Computed values

compound, space group, case, functional, remark, result
a stack of amorphous Al2O3 between Mo(110) electrodes, -, -, DFT-HSE06, one small model of the interface, areal Bader electron transfer to the metal gate (positive = gate gains electrons) -2.06 per nm²
a-In–Ga–Zn–O with cation ratio In:Ga:Zn = 10:1:1, -, "O atom (bonded to 3 In and 1 Ga; 3.79 Å from the defect) at interstitial H (charge +1; as a hydroxyl; nearest metals Zn at 2.2 Å, In at 2.6 Å, In at 2.7 Å, In at 2.8 Å and In at 2.9 Å)", HSE06 on r2SCAN geometries, "such values missed their lab check; a learned potential made the glass; the sign means little, as η is near 1", C_Q (e²qQ/h) of ¹⁷O -0.65 MHz
Ru(0001) slab with an ordered (2×2) overlayer of O adatoms in threefold hcp positions (¼ monolayer), -, "C atom (bonded to 2 H, and to 3 Ru of the surface) of intact adsorbed CH2, adsorbate coverage of 0.99 per nm²", PBEsol ΔSCF on r2SCAN+rVV10 geometries, -, C 1s XPS peak position on a Fermi-referenced binding-energy scale calibrated with one measured line 283.71 eV
cubic wolfram (W), No. 229, oxygen displaced off-center from the tungsten lattice site, RPBE + defect scattering theory, spin-orbit coupling would change it, residual resistivity per atomic percent in the dilute limit 13.1 μΩ cm per at.%